HSE06 predicts that the complex formed by carbon substituting for boron and a vacancy on the boron sublattice in BN (boron nitride) (F-43m) (charge +1, spin 3/2, about Cs symmetry, nucleus: B with 4 N at 1.52 to 1.59 Å, 4.08 Å from the atom with the most spin, mean of 2 alike) (remark: in a test radical the isotropic part was over 25% off the all-electron value) has an isotropic ¹¹B hyperfine coupling a of -6.62 MHz and an axial ¹¹B hyperfine coupling b (A∥ = a + 2b) of 1.06 MHz.